Calculated properties

| Formula | Space group | System | Functional | Remark | Net spin on the atom (in its Voronoi cell) [electrons] |
|---|---|---|---|---|---|
| HfO2 | Pca21 | Al on Hf's site next to interstitial H, charge +1, spin 1/2, about C1 symmetry, nucleus: Hf with 7 O at 2.04 to 2.23 Å, 2.04 Å from the atom with the most spin | DD-PBE0 on HSE06 geometries | a lower, rearranged state exists; the electron may be partly the host's own | -0.017 |
| 4H-SiC | P63mc | Cd on Si's site, 4H polytype, charge +1, spin 3/2, on the hexagonal site of Si, about C3v symmetry, nucleus: Si with 4 C at 1.86 to 1.89 Å, 1.86 Å from the atom with the most spin, mean of 6 alike | r²SCAN on HSE06 geometries | - | 0.006 |